Crystal; Symmetry; Functional; Remark; Enthalpy of formation [eV atom⁻¹]; measured
AgSbS₂ (silver antimony disulfide); #160; DFT-PBE; -; -0.13; AgSbS2 (phase not stated): formation enthalpy = -103 kJ/mol (298 K, EMF)
Ta₂NiP₃F₃; #8; DFT (LDA); -; -1.30; -
RuPt₂CoSi₄; #6; SevenNet-0 (machine-learned potential); -; -0.66; -
SnCdO₂; #74; DFT (LDA); doubtful: it includes the strain energy of another functional's geometry; -1.24; -
Cu₄KS₃; #123; DFT-PBEsol; -; -0.45; -
ordered HgS₀.₈Se₀.₂; #119; PET-MAD-S 1.6 (machine-learned potential); -; -0.23; -
GaAl₂Sc₃N₆; #12; MACE-MPA-0 (machine-learned potential); -; -1.26; -
ordered ZrSe₁.₅Te₀.₅; #164; r²SCAN+D3(BJ); -; -1.44; -
Ti₄SnC₃Ge₂; #156; DFT-PBEsol; -; 0.11; -
TiZrC2; P4/nmm; DFT-PBEsol; -; -0.85; -
B2 NiMn; Pm-3m; RPBE; doubtful: it includes the strain energy of another functional's geometry; -0.11; -
MgSnN₂ (magnesium tin nitride); #160; DFT-PBE; doubtful: it includes the strain energy of another functional's geometry; -0.20; -
Sc₂O₃ (scandium sesquioxide); #164; DFT-PBEsol; -; -3.55; Sc2O3 (Ia-3): formation enthalpy = -1910.6 kJ/mol, or -3.9604 eV/atom
Ni₃IrGe₄; #11; DFT-PBE; -; -0.31; -
Ru₂Si₅; #123; PBE+D2; doubtful: it includes the strain energy of another functional's geometry; -0.23; -
W₃P; #121; LAK; doubtful: it includes the strain energy of another functional's geometry; -0.02; -
Au₈O₃S; #111; DFT-PBEsol; -; 0.08; -
Pt₃Mg₃As₄; #215; DFT-PBE; doubtful: it includes the strain energy of another functional's geometry; -0.23; -
ordered VSi₁.₅Ge₀.₅; #38; DFT-PBEsol; -; -0.42; -
IrRuSi₄; #166; DFT-PBEsol; -; -0.43; -
Ti₂Pb₂P₃F₃; #47; SevenNet-0 (machine-learned potential); -; -1.44; -
ordered In₀.₅Ga₀.₅Se₀.₂₅Te₀.₇₅; #42; DFT-PBEsol; -; -0.31; -
MnCdTe₂; #156; r²SCAN+rVV10; "not the ground state; doubtful: it includes the strain energy of another functional's geometry"; -0.51; -
ordered PdGe₀.₅Si₀.₅; #26; DFT-PBEsol; -; -0.55; -